First-principles data

When a Si dangling bond (backed by two Si and one Ge, a centre of the Pb family) with added Cl near the interface of SiO2 on Si0.5Ge0.5(001) strained to Si (0.9 Å into the Si0.5Ge0.5 from interface 1) is calculated with hybrid DFT (HSE06) (remark: one site in one model; the site was built around H, so may be tight; a lower structure may be missing; not checked against measurements), the ΔE(passivation) with Cl2 molecules as the source or sink of atoms, for εF at midgap in Si0.5Ge0.5 (negative values exothermic) is -2.43 eV and the reaction energy of passivation by HCl with 1/2 H2 released (negative if exothermic), EF at mid-gap of Si0.5Ge0.5 is -1.46 eV.